S1 Sb1 in #164 by r²SCAN+rVV10 → magnetic moment per atom 0.0 μB per atom
Sr(OH)2·H2O in Pmc21 by r²SCAN+rVV10 → magnetic moment per atom 0.0 μB per atom
As1 Te3 in #166 by r²SCAN+rVV10 → magnetic moment per atom 0.0 μB per atom
Cr23C6 in Fm-3m by DFT-PBEsol → magnetic moment per atom 0.0 μB per atom
stibioclaudetite (SbAsO3) in #14 by r²SCAN+rVV10 → magnetic moment per atom 0.0 μB per atom
BaSrSiO4 in P21/m by r²SCAN+rVV10 → magnetic moment per atom 0.0 μB per atom
C2 Tl1 Zr3 in #194 by DFT (r2SCAN) → magnetic moment per atom 0.0 μB per atom
In2 O9 Y4 in #14 by DFT (r2SCAN) → magnetic moment per atom 0.0 μB per atom